First-principles data

## interstitial F in amorphous Ga2O3, at a site where it rests at charge -1 as a fluoride ion, with F bonded to Ga at 1.95 Å, Ga at 2.00 Å, Fermi level at the conduction band minimum, against ½F2
DD-PBE0 results
remark: a learned potential made the glass; not checked against measurements; one site in one model; includes a lasting rearrangement of the glass
energy of formation for charge state -1: -4.14 eV

## SiClN(C(CH₃)(NCH(CH₃)₂))(CH(CH₃)₂) adsorbate on the Co/Si-terminated CoSi(100) slab
r2SCAN+rVV10//rev-vdW-DF2 results
remark: the same calculation in rev-vdW-DF2 missed its lab check; the slab's lower magnetic state isn't used
E_form relative to CH₄, NH₃, SiH₄, HCl and H₂ gases: 4.14 eV

## W(CH₃)/W(110)
RPBE//rev-vdW-DF2 results
remark: the same calculation in rev-vdW-DF2 missed its lab check
energy of formation from W(s), CH₄(g) and H₂(g): 1.49 eV

## Ti(N(CH3)2)2(C2H4)Cl adsorbed on Al-terminated Al3Ti(110)
optB88-vdW//rev-vdW-DF2 results
remark: the same calculation in rev-vdW-DF2 missed its lab check
E_f [Ti(s)/CH₄(g)/NH₃(g)/HCl(g)/H₂(g) references]: 1.10 eV

## SiF₂I* on the Si-terminated hexagonal MoSi₂(10-11) surface
RPBE//rev-vdW-DF2 results
remark: the same calculation in rev-vdW-DF2 missed its lab check
formation energy referenced to gas-phase HF, SiH₄, HI and H₂: -2.99 eV

## Ti(CH3NCH2)(N(CH3)2)3 adsorbed on Si-terminated TiSi(210) (axes b < c < a)
r2SCAN+rVV10//rev-vdW-DF2 results
remark: the same calculation in rev-vdW-DF2 missed its lab check
formation energy referenced to solid Ti and gas-phase CH₄, NH₃ and H₂: 4.95 eV

## one added water molecule (whole or as two hydroxyls) in amorphous In-Zn oxide (In:Zn = 1:3), at a site beside a void where it rests at charge 0 as two hydroxyls, with O bonded to Zn at 1.96 Å, Zn at 2.08 Å, Zn at 2.48 Å, and O bonded to Zn at 2.07 Å, In at 2.16 Å, Zn at 2.37 Å, Fermi level at the conduction band minimum, against water vapour
DFT-HSE06 results
remark: a learned potential made the glass; not checked against measurements, and a related check on crystals missed; without dispersion; one site in one model
energy of formation for charge state 0: -0.76 eV

## BHOH adsorbed on Mo(110)
r2SCAN+rVV10//rev-vdW-DF2 results
remark: the same calculation in rev-vdW-DF2 missed its lab check
energy of formation from BH₃(g), H₂O(g) and H₂(g): -3.11 eV

## substitutional F on the O site in amorphous In-Ga-O (In:Ga = 2:1), replacing O that was bonded to In at 2.16, 2.17, 2.25 and 2.30 Å, Fermi energy at the conduction band edge, with respect to ½F₂ and ½O₂
DFT-r2SCAN results
remark: a learned potential made the glass; not checked against measurements; one site in one model; may include the glass's own relaxation; includes a lasting rearrangement of the glass
energy of formation for charge state -1: 1.70 eV

## ScCpCl adsorbed on Al/Sc-terminated Al3Sc(111)
RPBE//rev-vdW-DF2 results
remark: the same calculation in rev-vdW-DF2 missed its lab check
formation energy referenced to solid Sc and gas-phase CH₄, HCl and H₂: 2.58 eV

## Cl on O's site in amorphous InGaZnO4 of low density (5.53 g/cm³), mean over sites, Fermi level at the conduction band minimum, against ½Cl2 and ½O2
DFT-HSE06 results
remark: a learned potential made the glass; not checked against measurements; some of its traps are shallow in r2SCAN, and may ionise in a larger cell
energy of formation for charge state -1: 2.29 eV

## adsorbed CH₃CHC on Si–Ti-terminated C54-TiSi₂(131) (lattice constants ordered a < b < c)
RPBE//rev-vdW-DF2 results
remark: the same calculation in rev-vdW-DF2 missed its lab check
ΔE_form (ref. CH₄(g) and H₂(g)): 3.17 eV